{"formula": "BiS3Sc2Y2", "sg": "Cmmm", "xc": "PET-MAD-S 1.6 (machine-learned potential)", "Voigt–Reuss–Hill shear modulus [GPa]": 48.34, "polycrystalline Young's modulus (Hill) [GPa]": 122.0, "VRH Poisson's ratio": 0.261, "longitudinal sound speed in the polycrystalline material [km s⁻¹]": 5.232, "shear sound speed (polycrystalline) [km s⁻¹]": 2.974, "ΘD (elastic) [K]": 352.6}
{"formula": "zinc-blende MgSe", "xc": "PBEsol", "Voigt–Reuss–Hill shear modulus [GPa]": 15.07, "polycrystalline Young's modulus (Hill) [GPa]": 40.93, "elastic tensor component C11 [GPa]": 59.12, "elastic tensor component C12 [GPa]": 42.46, "elastic tensor component C44 [GPa]": 22.40}
{"formula": "Al2C6Cl10N2Se4", "sg": "P-1", "xc": "rVV10", "Voigt–Reuss–Hill shear modulus [GPa]": 4.20, "polycrystalline Young's modulus (Hill) [GPa]": 11.48, "VRH Poisson's ratio": 0.367}
{"formula": "S3Sc2Se3Zr2", "sg": "Pm", "xc": "r2SCAN", "Voigt–Reuss–Hill shear modulus [GPa]": 37.58, "polycrystalline Young's modulus (Hill) [GPa]": 89.40, "VRH Poisson's ratio": 0.190, "longitudinal sound speed in the polycrystalline material [km s⁻¹]": 4.754, "shear sound speed (polycrystalline) [km s⁻¹]": 2.942, "ΘD (elastic) [K]": 338.9}
{"formula": "GaNi3", "sg": "I4/mmm", "xc": "CHGNet 0.3.0 (machine-learned potential)", "remark": "doubtful: it relaxed to a cell whose proportions differ from the given one's by over 8%", "Voigt–Reuss–Hill shear modulus [GPa]": 32.28, "polycrystalline Young's modulus (Hill) [GPa]": 91.18, "elastic tensor component C11 [GPa]": 195.4, "elastic tensor component C12 [GPa]": 161.6, "elastic tensor component C13 [GPa]": 164.3, "elastic tensor component C33 [GPa]": 190.5}
{"formula": "Al2Au3Sr", "sg": "P6/mmm", "xc": "SevenNet-0 (machine-learned potential)", "Voigt–Reuss–Hill shear modulus [GPa]": 17.54, "polycrystalline Young's modulus (Hill) [GPa]": 49.30, "elastic tensor component C11 [GPa]": 98.72, "elastic tensor component C12 [GPa]": 67.14, "elastic tensor component C13 [GPa]": 87.83, "elastic tensor component C33 [GPa]": 144.1}
{"formula": "BIr4Si", "sg": "C2/m", "xc": "MACE-MPA-0 (machine-learned potential)", "Voigt–Reuss–Hill shear modulus [GPa]": 55.20, "polycrystalline Young's modulus (Hill) [GPa]": 154.0, "VRH Poisson's ratio": 0.395, "longitudinal sound speed in the polycrystalline material [km s⁻¹]": 4.447, "shear sound speed (polycrystalline) [km s⁻¹]": 1.853, "ΘD (elastic) [K]": 259.5}
{"formula": "AlAsIn4P4", "sg": "R3m", "xc": "PET-OMAD-S+D3(BJ) (machine-learned potential)", "Voigt–Reuss–Hill shear modulus [GPa]": 30.42, "polycrystalline Young's modulus (Hill) [GPa]": 79.82, "elastic tensor component C11 [GPa]": 117.7, "elastic tensor component C12 [GPa]": 50.05, "elastic tensor component C13 [GPa]": 43.19, "elastic tensor component C33 [GPa]": 128.4}
{"formula": "AuPd5Sn6", "sg": "P-3m1", "xc": "PET-OMat-S (machine-learned potential)", "Voigt–Reuss–Hill shear modulus [GPa]": 20.73, "polycrystalline Young's modulus (Hill) [GPa]": 57.94, "elastic tensor component C11 [GPa]": 104.0, "elastic tensor component C12 [GPa]": 84.89, "elastic tensor component C13 [GPa]": 87.11, "elastic tensor component C33 [GPa]": 129.6}
{"formula": "Ba2MnMoO6", "sg": "Fm-3m", "xc": "MACE-MPA-0 (machine-learned potential)", "Voigt–Reuss–Hill shear modulus [GPa]": 49.63, "polycrystalline Young's modulus (Hill) [GPa]": 130.2, "elastic tensor component C11 [GPa]": 164.0, "elastic tensor component C12 [GPa]": 90.78, "elastic tensor component C44 [GPa]": 60.86, "VRH Poisson's ratio": 0.312}
{"formula": "Al2Co2CuIrMn2", "sg": "Fmm2", "xc": "SevenNet-0 (machine-learned potential)", "Voigt–Reuss–Hill shear modulus [GPa]": 27.84, "polycrystalline Young's modulus (Hill) [GPa]": 78.52, "maximum phonon frequency at Γ (simulation cell) [1/cm]": 311.1, "total energy with respect to the P-4m2 configuration with 100% unlike-atom pairs [meV/atom]": -3.921, "VRH Poisson's ratio": 0.410, "longitudinal sound speed in the polycrystalline material [km s⁻¹]": 4.568}
{"formula": "AlCo4Ti5", "sg": "P4/mmm", "xc": "EAM (force field)", "remark": "doubtful: it relaxed to a cell whose proportions differ from the given one's by over 8%", "Voigt–Reuss–Hill shear modulus [GPa]": 38.86, "polycrystalline Young's modulus (Hill) [GPa]": 105.1, "elastic tensor component C11 [GPa]": 165.0, "elastic tensor component C12 [GPa]": 75.40, "elastic tensor component C13 [GPa]": 113.3, "elastic tensor component C33 [GPa]": 136.6}
{"formula": "Al2NiTi2", "sg": "R3m", "xc": "SevenNet-0 (machine-learned potential)", "Voigt–Reuss–Hill shear modulus [GPa]": 10.53, "polycrystalline Young's modulus (Hill) [GPa]": 30.64, "elastic tensor component C11 [GPa]": 132.8, "elastic tensor component C12 [GPa]": 103.3, "elastic tensor component C13 [GPa]": 95.15, "elastic tensor component C33 [GPa]": 174.2}
{"formula": "Na2BeGeSb2", "sg": "P3m1", "xc": "LDA", "Voigt–Reuss–Hill shear modulus [GPa]": 18.07, "polycrystalline Young's modulus (Hill) [GPa]": 46.39, "elastic tensor component C11 [GPa]": 102.1, "elastic tensor component C12 [GPa]": 29.91, "elastic tensor component C13 [GPa]": 13.27}
{"formula": "Cd6SSeTe4", "sg": "Cm", "xc": "Stillinger-Weber (force field)", "Voigt–Reuss–Hill shear modulus [GPa]": 10.48, "polycrystalline Young's modulus (Hill) [GPa]": 27.94, "VRH Poisson's ratio": 0.333, "longitudinal sound speed in the polycrystalline material [km s⁻¹]": 2.866, "shear sound speed (polycrystalline) [km s⁻¹]": 1.433, "ΘD (elastic) [K]": 146.1}
{"formula": "LaInSe2", "sg": "R3m", "xc": "PET-OMAD-S (machine-learned potential)", "Voigt–Reuss–Hill shear modulus [GPa]": 10.41, "polycrystalline Young's modulus (Hill) [GPa]": 28.54, "elastic tensor component C11 [GPa]": 49.91, "elastic tensor component C12 [GPa]": 35.48, "elastic tensor component C13 [GPa]": 28.84, "elastic tensor component C33 [GPa]": 46.26}